Simulation summary

compound  symmetry  case  method  E$_f$ [eV]
B-gadolinium(III) oxide  -  neutral V$_\text{Gd}$, Wyckoff position 4i (0.47, 0, 0.19), Gd-rich limit  DFT (r2SCAN)  12.48
Ru$_2$CaAs$_2$  I4/mmm, #139  neutral V$_\text{Ru}$, μ_Ru at the Ru-rich limit  DFT (r2SCAN)  0.75
Au$_2$CuF$_8$  P2$_1$/c, #14  neutral V$_\text{Cu}$, μ_Cu at the Cu-rich limit  DFT (r2SCAN)  5.07
V$_4$Ba$_3$O$_{13}$  C2/c, #15  neutral v$_\text{V}$, 8f position, fractional coordinates 0.09, 0.19, -0.0, vanadium-rich environment  DFT (r2SCAN)  11.15
Hf7TiO16  P1  neutral O vacancy, site 1a at 0.59 0.86 0.24, O-rich  DFT (r2SCAN)  5.93
Ni15CuAl4  P4/mmm  neutral Ni vacancy, site 4i at 0 0.5 0.1, Ni-rich  DFT (r2SCAN)  1.59
monazite-type strontium chromate(VI)  -  neutral V$_\text{Sr}$, μ_Sr at the Sr-rich limit  DFT (r2SCAN)  11.49
CoVB$_3$  Cmcm, #63  neutral v$_\text{B}$, Wyckoff 4c, x = 0, y = 0.47, z = 0.25, boron-rich  DFT (r2SCAN)  1.35
ZnMg$_3$O$_4$  Cm, #8  neutral V$_\text{O}$, 2a site (0.3, 0, 0.3), O-rich conditions  DFT (r2SCAN)  5.21
Ga$_2$Nb$_3$ZrC$_2$  P3m1, #156  neutral V$_\text{Nb}$, Nb-rich growth, 1b site at fractional coordinates 1/3, 2/3, 0.5  DFT (r2SCAN)  3.53
Ba3Lu2O6  I4/mmm  neutral O vacancy, site 4e at 0 0 0.3, O-rich  DFT (r2SCAN)  6.03
TiHf$_4$N$_4$  I4/m, #87  neutral V$_\text{N}$, μ_N at the N-rich limit  DFT (r2SCAN)  3.80
La4Ni3O10  Cmce  neutral La vacancy, site 8f at 0 0.2 0.49, La-rich  r2SCAN+U  9.81
MoLa$_3$O$_7$  P2$_1$2$_1$2$_1$, #19  neutral V$_\text{O}$, 4a site (0.21, 0.96, 0.87), O-rich conditions  r2SCAN+U  3.92
PtFe$_3$N  Pm-3m, #221  neutral V$_\text{N}$, μ_N at the N-rich limit  DFT (r2SCAN)  0.70
fresnoite-type VBa$_2$Si$_2$O$_8$  -  neutral v$_\text{O}$, 2a site (0, 0, 0.77), O-rich conditions  r2SCAN+U  4.36
BeCd$_3$Te$_4$  I-42m, #121  neutral V$_\text{Te}$, μ_Te at the Te-rich limit  r2SCAN+rVV10  2.62
Nb$_{15}$Ta  Cmmm, #65  neutral V$_\text{Nb}$, Wyckoff 2c, x = 0.5, y = 0, z = 0.5, niobium-rich  DFT (r2SCAN)  2.74
gadolinium ruthenate  Fd-3m, #227  neutral V$_\text{O}$, 48f position, fractional coordinates 0.42, 0.12, 0.12, oxygen-rich environment  DFT (r2SCAN)  4.13
CuLaSb$_2$  P4/nmm, #129  neutral V$_\text{La}$, μ_La at the La-rich limit  r2SCAN+rVV10  4.98
Fe5Si  P-3m1  neutral Fe vacancy, site 2d at 1/3 2/3 0.68, Fe-rich  DFT (r2SCAN)  1.34
Cu$_4$Zr$_3$Si$_4$  Immm, #71  neutral V$_\text{Si}$, Wyckoff position 4i (0, 0, 0.22), Si-rich limit  DFT (r2SCAN)  2.31
RhSbS  P2$_1$3, #198  neutral V$_\text{Rh}$, μ_Rh at the Rh-rich limit  DFT (r2SCAN)  3.75
Ga$_2$CoZr$_6$  P-62m, #189  neutral V$_\text{Zr}$, Wyckoff 3f, x = 0.4, y = 0, z = 0, zirconium-rich growth conditions  DFT (r2SCAN)  2.97